{"compound": "MgSi16O32", "space_group": "P2/m", "method": "HSE06, without spin-orbit coupling", "calculated band gap in the photodiode [eV]": 3.25}
{"compound": "monoclinic silicon arsenide", "space_group": "C2/m", "system": "wavelength: 580, thickness: 500, diameter: 5, bias: 0, gap: HSE06, bands: semilocal, shift: -0.3", "method": "HSE06, with r2SCAN's spin-orbit correction and a shift set by hand", "remark": "with an input set by hand", "calculated band gap in the photodiode [eV]": 1.22}
{"compound": "AlGaHgGeAs4", "space_group": "I-4", "system": "wavelength: 940, thickness: 600, diameter: 5, bias: 1.2, gap: G0W0, bands: hse06", "method": "G₀W₀@r2SCAN, with r2SCAN's spin-orbit correction", "calculated band gap in the photodiode [eV]": 0.79}
{"compound": "GaLaGeO5", "space_group": "P-1", "method": "HSE06, with r2SCAN's spin-orbit correction", "calculated band gap in the photodiode [eV]": 5.05}
{"compound": "Ruddlesden-Popper barium orthostannate", "space_group": "I4/mmm", "system": "wavelength: 193, thickness: 2000, diameter: 80, bias: 5, gap: HSE06, bands: semilocal", "method": "HSE06, with r2SCAN's spin-orbit correction", "calculated band gap in the photodiode [eV]": 4.45}
{"compound": "magnesium tin nitride (MgSnN2)", "space_group": "Pbam", "system": "wavelength: 470, thickness: 500, diameter: 20, bias: 1.2, gap: HSE06, bands: semilocal", "method": "HSE06, with r2SCAN's spin-orbit correction", "calculated band gap in the photodiode [eV]": 2.14}
{"compound": "AlZnKAs2", "space_group": "P3m1", "system": "wavelength: 630, thickness: 600, diameter: 10, bias: 0.5, gap: HSE06, bands: semilocal", "method": "HSE06, with r2SCAN's spin-orbit correction", "calculated band gap in the photodiode [eV]": 1.24}
{"compound": "chalcopyrite CdSiAs2", "space_group": "I-42d", "system": "wavelength: 850, thickness: 800, diameter: 10, bias: 2.8, gap: HSE06, bands: hse06", "method": "HSE06, with r2SCAN's spin-orbit correction", "calculated band gap in the photodiode [eV]": 1.47}
{"compound": "Al32O47", "space_group": "C2", "system": "wavelength: 193, thickness: 2000, diameter: 50, bias: 3, gap: HSE06, bands: semilocal", "method": "HSE06, without spin-orbit coupling", "calculated band gap in the photodiode [eV]": 5.33}
{"compound": "MoAs2Te2", "space_group": "P3m1", "system": "wavelength: 630, thickness: 500, diameter: 5, bias: 0, gap: HSE06, bands: semilocal", "method": "HSE06, with r2SCAN's spin-orbit correction", "calculated band gap in the photodiode [eV]": 0.94}
{"compound": "Sb2TeO8", "space_group": "P21/c", "system": "wavelength: 266, thickness: 1200, diameter: 40, bias: 3, gap: HSE06, bands: semilocal", "method": "HSE06, with r2SCAN's spin-orbit correction", "calculated band gap in the photodiode [eV]": 2.46}
{"compound": "Bi2SrSe4", "space_group": "R-3m", "method": "HSE06, with r2SCAN's spin-orbit correction", "calculated band gap in the photodiode [eV]": 0.58}
{"compound": "Sr3Sn4S5", "space_group": "R-3m", "system": "wavelength: 980, thickness: 1500, diameter: 20, bias: 2, gap: HSE06, bands: hse06", "method": "HSE06, with r2SCAN's spin-orbit correction", "calculated band gap in the photodiode [eV]": 0.58}
{"compound": "PbAg6Br8", "space_group": "Fm-3m", "system": "wavelength: 266, thickness: 1200, diameter: 40, bias: 3, gap: HSE06, bands: semilocal", "method": "HSE06, with r2SCAN's spin-orbit correction", "calculated band gap in the photodiode [eV]": 2.12}
{"compound": "PSe", "space_group": "P21/c", "method": "HSE06, with r2SCAN's spin-orbit correction", "calculated band gap in the photodiode [eV]": 2.89}
{"compound": "HfOS", "space_group": "Pnma", "system": "wavelength: 355, thickness: 2000, diameter: 80, bias: 5, gap: HSE06, bands: semilocal", "method": "HSE06, with r2SCAN's spin-orbit correction", "calculated band gap in the photodiode [eV]": 3.13}
{"compound": "SrAl2O4", "space_group": "P21", "method": "HSE06, with r2SCAN's spin-orbit correction", "calculated band gap in the photodiode [eV]": 5.95}
{"compound": "La2InGaO6", "space_group": "P21/c", "system": "wavelength: 193, thickness: 2000, diameter: 50, bias: 3, gap: HSE06, bands: semilocal", "method": "HSE06, with r2SCAN's spin-orbit correction", "calculated band gap in the photodiode [eV]": 4.91}
{"compound": "Sn6ZnMg5Sb12", "space_group": "I-4", "method": "HSE06, with r2SCAN's spin-orbit correction", "calculated band gap in the photodiode [eV]": 0.43}
{"compound": "Y16O21N2", "space_group": "P1", "system": "wavelength: 266, thickness: 1000, diameter: 30, bias: 2, gap: HSE06, bands: semilocal", "method": "HSE06, with r2SCAN's spin-orbit correction", "calculated band gap in the photodiode [eV]": 3.16}
{"compound": "Bi12O20C", "space_group": "R3", "system": "wavelength: 248, thickness: 2000, diameter: 50, bias: 3, gap: HSE06, bands: semilocal", "method": "HSE06, with r2SCAN's spin-orbit correction", "calculated band gap in the photodiode [eV]": 3.18}
{"compound": "Ga4In3Sb3Te6", "space_group": "F222", "system": "wavelength: 850, thickness: 800, diameter: 10, bias: 2.8, gap: HSE06, bands: hse06", "method": "HSE06, with r2SCAN's spin-orbit correction", "calculated band gap in the photodiode [eV]": 0.71}
{"compound": "perovskite sodium magnesium hydride", "system": "wavelength: 193, thickness: 2000, diameter: 80, bias: 5, gap: HSE06, bands: semilocal", "method": "HSE06, without spin-orbit coupling", "calculated band gap in the photodiode [eV]": 4.53}
{"compound": "Zn6Ge5SiAs12", "space_group": "I-4", "system": "wavelength: 630, thickness: 500, diameter: 5, bias: 0, gap: HSE06, bands: semilocal, hole mobility: 600", "method": "HSE06, with r2SCAN's spin-orbit correction", "remark": "with an input set by hand", "calculated band gap in the photodiode [eV]": 1.12}
{"compound": "hexagonal cadmium sulphide", "method": "HSE06, with r2SCAN's spin-orbit correction", "calculated band gap in the photodiode [eV]": 2.27}
{"compound": "magnesium thioaluminate (MgAl2S4)", "space_group": "I-4", "system": "wavelength: 248, thickness: 2000, diameter: 50, bias: 3, gap: HSE06, bands: semilocal", "method": "HSE06, without spin-orbit coupling", "calculated band gap in the photodiode [eV]": 4.44}
{"compound": "Sn5PbO12", "space_group": "Cmmm", "system": "wavelength: 355, thickness: 2000, diameter: 50, bias: 3, gap: HSE06, bands: semilocal", "method": "HSE06, with r2SCAN's spin-orbit correction", "calculated band gap in the photodiode [eV]": 2.25}
{"compound": "Bi2Al4InSb3", "space_group": "C2", "method": "HSE06, with r2SCAN's spin-orbit correction", "calculated band gap in the photodiode [eV]": 1.04}
{"compound": "BaGe2PN5", "space_group": "P212121", "method": "HSE06, with r2SCAN's spin-orbit correction", "calculated band gap in the photodiode [eV]": 4.06}
{"compound": "IrRhSe3", "space_group": "R-3", "system": "wavelength: 980, thickness: 1500, diameter: 20, bias: 2, gap: HSE06, bands: hse06", "method": "HSE06, with r2SCAN's spin-orbit correction", "calculated band gap in the photodiode [eV]": 0.62}
{"compound": "MgY6C3S4", "space_group": "R-3m", "system": "wavelength: 850, thickness: 600, diameter: 5, bias: 1.2, gap: HSE06, bands: hse06", "method": "HSE06, with r2SCAN's spin-orbit correction", "calculated band gap in the photodiode [eV]": 0.66}
{"compound": "Pd2P3S", "space_group": "C2/c", "system": "wavelength: 630, thickness: 500, diameter: 5, bias: 0, gap: HSE06, bands: semilocal", "method": "HSE06, with r2SCAN's spin-orbit correction", "calculated band gap in the photodiode [eV]": 1.47}